DFT results

arsenopyrite-type rhodium diphosphide(1 0 0) surface, 10.6 Å thick by SCAN+rVV10 → CBM depth below vacuum 5.3 eV